DFT results

formula & space group & system & functional & remark & calculated electronic band gap [eV] & experiment \\
\hline
orthorhombic Pb₂Sn₂Se₂STe & Amm2 & - & PBE0-1/3 & - & 1.55 & - \\
(110) tetragonal Hf₃Ti₂N₅ surface & I4/mmm & 8.8 Å film & HSE06 & - & 0.00 & - \\
orthorhombic AgSbSe & Pnma & - & mBJ & - & 0.49 & - \\
LaFI2 & P63/mmc & sheet, 4 layers & TASK & - & 3.76 & - \\
Ag5Cu & P-3m1 & (11-20) surface, 8.5 Å film & HSE12s & - & 0.00 & - \\
(100) monoclinic MnAuO₃ surface & P2₁/m & 4.4 Å film & PBEsol & not the ground state & 0.57 & - \\
(001) monoclinic BiGaSe₃ surface & P2₁/m & 20.0 Å film & HSE06 & - & 1.08 & - \\
orthorhombic Zr₂InAl & Pmmm & - & HSE03 & - & 0.00 & - \\
(110) tetragonal HfTi₂C₂N surface & I4mm & 6.6 Å film & HSE06 & - & 0.00 & - \\
(110) tetragonal Co₄AgAl₅ surface & P4/mmm & 4.0 Å film & r²SCAN+rVV10 & - & 0.00 & - \\
GaAl₂N₃ & - & thin film exposing the (010) face, about 14 Å thick ({110} on the underlying cubic axes), with Sc for the outermost Al & HSEsol & - & 3.26 & - \\
Ti3Ta & Imm2 & (100) surface, 5.6 Å film & rev-vdW-DF2 & - & 0.00 & bulk Ti3Ta (phase not stated): band gap 0 eV (a metal, no gap) \\